PBEsol gives a 3-atom In cluster on Ru(0001) (lowest form found, unreacted with the surface) (remark: the same calculation in r2SCAN+rVV10 missed its lab check) a binding energy per atom against isolated adatoms (positive if bound) of 0.11 eV, an energy to detach one atom as an isolated adatom of 0.28 eV and a binding energy per atom against free atoms (positive if bound) of 3.63 eV.
rev-vdW-DF2 predicts that a 4-atom Ir cluster on bare α-MoO3(010) (lowest form found, unreacted with the surface) (remark: the same calculation in r2SCAN+rVV10 missed its lab check; rests on an intact structure that is metastable against reacting with the surface) has a binding energy per atom against isolated adatoms (positive if bound) of 0.58 eV, an energy to detach one atom as an isolated adatom of 0.88 eV, an energy per atom relative to the bulk metal of 2.59 eV, a binding energy per atom against free atoms (positive if bound) of 5.12 eV and an energy to split into adsorbed clusters of 2 and 2 atoms of 0.86 eV.
r²SCAN+rVV10 gives a 5-atom Ta cluster on W(110) (lowest form found, unreacted with the surface) (remark: this method missed its lab check) a binding energy per atom against isolated adatoms (positive if bound) of 0.54 eV, an energy to detach one atom as an isolated adatom of 0.61 eV, an energy per atom relative to the bulk metal of 0.37 eV, a binding energy per atom against free atoms (positive if bound) of 7.93 eV and an energy to split into adsorbed clusters of 3 and 2 atoms of 1.03 eV.
HSE06+D3(BJ)//r²SCAN+rVV10 predicts that Pt_6 cluster supported on a WSe2 monolayer (lowest-energy structure found, unreacted with the surface) (remark: the same calculation in r2SCAN+rVV10 missed its lab check; the program warned about an electronic state) has a binding energy per atom against isolated adatoms (positive if bound) of 1.00 eV, a binding energy per atom against free atoms (positive if bound) of 3.69 eV and an energy to split into adsorbed clusters of 4 and 2 atoms of 2.20 eV.
r²SCAN+rVV10 predicts that a 3-atom Ta cluster on monolayer MoS2 (lowest form found, unreacted with the surface) (remark: this method missed its lab check; rests on an intact structure that is metastable against reacting with the surface) has a binding energy per atom against isolated adatoms (positive if bound) of 2.04 eV, an energy per atom relative to the bulk metal of 3.19 eV and a binding energy per atom against free atoms (positive if bound) of 5.12 eV.
rev-vdW-DF2 gives a 3-atom Mo cluster on α-cristobalite SiO2(101) with 4.9 Cl per nm² (lowest form found, unreacted with the surface) (remark: the same calculation in r2SCAN+rVV10 missed its lab check; rests on an intact structure that is metastable against reacting with the surface) a binding energy per atom against isolated adatoms (positive if bound) of 2.34 eV, an energy to detach one atom as an isolated adatom of 2.71 eV, an energy per atom relative to the bulk metal of 4.18 eV and a binding energy per atom against free atoms (positive if bound) of 2.58 eV.
PBEsol gives the Cu_4 cluster on NH2/H-terminated Si(100)-(2×1) (one NH2 and one H per dimer, all NH2 on the same side of the dimer row) (lowest-energy structure found, unreacted with the surface) (remark: the same calculation in r2SCAN+rVV10 missed its lab check; an atom lies within the surface; includes the cost of raising sunken adatoms to the surface; rests on an intact structure that is metastable against reacting with the surface) a binding energy per atom against isolated adatoms (positive if bound) of 0.46 eV.
r²SCAN+rVV10 gives Mo_4 cluster on TiN(111) with F at 100% of the next-layer N sites (lowest-energy structure found, unreacted with the surface) (remark: this method missed its lab check; a larger cell may hold a lower, longer shape; rests on an intact structure that is metastable against reacting with the surface; an idealized termination) a binding energy per atom against isolated adatoms (positive if bound) of 2.06 eV, an energy to detach one atom as an isolated adatom of 3.37 eV, an energy per atom relative to the bulk metal of 3.73 eV, a binding energy per atom against free atoms (positive if bound) of 2.25 eV and an energy to split into adsorbed clusters of 2 and 2 atoms of 3.05 eV.
rev-vdW-DF2 gives a 6-atom Pd cluster on the bare m-HfO2(-111) surface (lowest-energy structure found, unreacted with the surface) (remark: the same calculation in r2SCAN+rVV10 missed its lab check; rests on an intact structure that is metastable against reacting with the surface) a binding energy per atom against isolated adatoms (positive if bound) of 0.71 eV, an energy to detach one atom as an isolated adatom of 0.79 eV, an energy per atom relative to the bulk metal of 1.26 eV, a binding energy per atom against free atoms (positive if bound) of 2.76 eV, an energy to split into adsorbed clusters of 4 and 2 atoms of 1.58 eV and an energy to split into adsorbed clusters of 3 and 3 atoms of 2.31 eV.
r²SCAN+rVV10 gives adsorbed Ru cluster of size n = 5 on Mo(110) (lowest-energy structure found, unreacted with the surface) (remark: this method missed its lab check) a binding energy per atom against isolated adatoms (positive if bound) of 0.09 eV, an energy to detach one atom as an isolated adatom of 0.11 eV, an energy per atom relative to the bulk metal of 0.37 eV, a binding energy per atom against free atoms (positive if bound) of 6.30 eV and an energy to split into adsorbed clusters of 3 and 2 atoms of 0.32 eV.
PBEsol predicts that a 2-atom copper nucleus on the clean MgO(100) surface (lowest-energy structure found, unreacted with the surface) (remark: the same calculation in r2SCAN+rVV10 missed its lab check) has a binding energy per atom against isolated adatoms (positive if bound) of 0.81 eV, an energy to detach one atom as an isolated adatom of 1.62 eV, an energy per atom relative to the bulk metal of 2.04 eV and a binding energy per atom against free atoms (positive if bound) of 2.04 eV.
PBEsol predicts that Ag2 cluster adsorbed on clean alpha-Al2O3(0001) (lowest-energy structure found, unreacted with the surface) (remark: the same calculation in r2SCAN+rVV10 missed its lab check; the flat form isn't level) has a binding energy per atom against isolated adatoms (positive if bound) of 1.09 eV, an energy to detach one atom as an isolated adatom of 2.17 eV, an energy per atom relative to the bulk metal of 1.33 eV and a binding energy per atom against free atoms (positive if bound) of 1.76 eV.
r²SCAN+rVV10 predicts that 4-atom Co nanocluster on adsorbate-free beta-Si3N4(0001) (lowest-energy structure found, unreacted with the surface) (remark: this method missed its lab check; the surface is metastable, as it has a lower form) has a binding energy per atom against isolated adatoms (positive if bound) of -0.03 eV, an energy to detach one atom as an isolated adatom of 0.03 eV, a binding energy per atom against free atoms (positive if bound) of 4.56 eV and an energy to split into adsorbed clusters of 2 and 2 atoms of 0.68 eV.
RPBE gives a 5-atom cobalt nucleus on the clean TaC(100) surface (lowest-energy structure found, unreacted with the surface) (remark: the same calculation in r2SCAN+rVV10 missed its lab check; a larger cell may hold a lower, longer shape) a binding energy per atom against isolated adatoms (positive if bound) of 0.90 eV, an energy to detach one atom as an isolated adatom of 1.20 eV, an energy per atom relative to the bulk metal of 0.79 eV, a binding energy per atom against free atoms (positive if bound) of 3.56 eV and an energy to split into adsorbed clusters of 3 and 2 atoms of 1.29 eV.
PBEsol predicts that a 4-atom palladium nucleus on the clean GaN(10-10) surface (lowest-energy structure found, unreacted with the surface) (remark: the same calculation in r2SCAN+rVV10 missed its lab check) has a binding energy per atom against isolated adatoms (positive if bound) of 0.44 eV, an energy to detach one atom as an isolated adatom of 0.70 eV, an energy per atom relative to the bulk metal of 1.13 eV, a binding energy per atom against free atoms (positive if bound) of 3.31 eV and an energy to split into adsorbed clusters of 2 and 2 atoms of 0.90 eV.
PBEsol gives a 3-atom iridium cluster on the bare (110) surface of rutile TiO2 (lowest-energy structure found, unreacted with the surface) (remark: the same calculation in r2SCAN+rVV10 missed its lab check; depends on the slab's thickness) a binding energy per atom against isolated adatoms (positive if bound) of 1.93 eV, an energy to detach one atom as an isolated adatom of 2.87 eV, an energy per atom relative to the bulk metal of 3.19 eV and a binding energy per atom against free atoms (positive if bound) of 5.19 eV.
RPBE predicts that adsorbed Co cluster of size n = 2 on Ti(0001) (lowest-energy structure found, unreacted with the surface) (remark: the same calculation in r2SCAN+rVV10 missed its lab check; the slab's magnetism may be an artefact; its magnetic state differs between methods) has a binding energy per atom against isolated adatoms (positive if bound) of 0.01 eV, an energy to detach one atom as an isolated adatom of 0.02 eV, an energy per atom relative to the bulk metal of 0.02 eV and a binding energy per atom against free atoms (positive if bound) of 4.34 eV.
HSE06+D3(BJ)//r²SCAN+rVV10 predicts that W_2/1T-PtSe2 (monolayer) (lowest-energy structure found, unreacted with the surface) (remark: the same calculation in r2SCAN+rVV10 missed its lab check; includes a reaction with the surface; rests on an intact structure that is metastable against reacting with the surface; the flat form isn't level) has a binding energy per atom against isolated adatoms (positive if bound) of -2.93 eV and an energy to detach one atom as an isolated adatom of -5.87 eV.
PBEsol gives adsorbed Ru cluster of size n = 5 on Cu(111) (lowest-energy structure found, unreacted with the surface) (remark: the same calculation in r2SCAN+rVV10 missed its lab check; its magnetic state differs between methods) a binding energy per atom against isolated adatoms (positive if bound) of 1.81 eV, an energy to detach one atom as an isolated adatom of 1.70 eV, an energy per atom relative to the bulk metal of 2.09 eV, a binding energy per atom against free atoms (positive if bound) of 5.68 eV and an energy to split into adsorbed clusters of 3 and 2 atoms of 2.63 eV.
rev-vdW-DF2 predicts that a 2-atom In cluster on monolayer h-BN (lowest form found, unreacted with the surface) (remark: the same calculation in r2SCAN+rVV10 missed its lab check) has a binding energy per atom against isolated adatoms (positive if bound) of 0.62 eV, an energy to detach one atom as an isolated adatom of 1.25 eV and a binding energy per atom against free atoms (positive if bound) of 0.92 eV.
RPBE predicts that a 4-atom copper nucleus on the clean RuAl(110) surface (lowest-energy structure found, unreacted with the surface) (remark: the same calculation in r2SCAN+rVV10 missed its lab check) has a binding energy per atom against isolated adatoms (positive if bound) of 0.20 eV, an energy to detach one atom as an isolated adatom of 0.37 eV, an energy per atom relative to the bulk metal of 0.16 eV, a binding energy per atom against free atoms (positive if bound) of 2.88 eV and an energy to split into adsorbed clusters of 2 and 2 atoms of 0.33 eV.
PBEsol gives a 5-atom Mn cluster on bare AlN(10-10) (lowest form found, unreacted with the surface) (remark: the same calculation in r2SCAN+rVV10 missed its lab check) a binding energy per atom against isolated adatoms (positive if bound) of 0.76 eV, an energy to detach one atom as an isolated adatom of 1.40 eV, a binding energy per atom against free atoms (positive if bound) of 3.11 eV and an energy to split into adsorbed clusters of 3 and 2 atoms of 1.47 eV.
r²SCAN+rVV10 predicts that Co_5 cluster on the bare (0001) surface of θ-TaN with Ta as the outermost layer (lowest-energy structure found, unreacted with the surface) (remark: this method missed its lab check; the program warned about an electronic state; the slab's magnetism may be an artefact) has a binding energy per atom against isolated adatoms (positive if bound) of 0.07 eV, an energy to detach one atom as an isolated adatom of 0.34 eV, a binding energy per atom against free atoms (positive if bound) of 4.86 eV and an energy to split into adsorbed clusters of 3 and 2 atoms of 0.56 eV.
PBEsol predicts that adsorbed Ir cluster of size n = 5 on Ag(111) (lowest-energy structure found, unreacted with the surface) (remark: the same calculation in r2SCAN+rVV10 missed its lab check; rests on an intact structure that is metastable against reacting with the surface; the program warned about an electronic state) has a binding energy per atom against isolated adatoms (positive if bound) of 2.10 eV, an energy to detach one atom as an isolated adatom of 2.65 eV, an energy per atom relative to the bulk metal of 2.41 eV, a binding energy per atom against free atoms (positive if bound) of 5.97 eV and an energy to split into adsorbed clusters of 3 and 2 atoms of 3.62 eV.